Calculations on AuPbBi (No. 216) (using the AuSnBi cell parameters) with DFT-r2SCAN yield a lowest Γ-point phonon frequency excluding acoustic modes (imaginary reported as negative) of 76.25 cm⁻¹.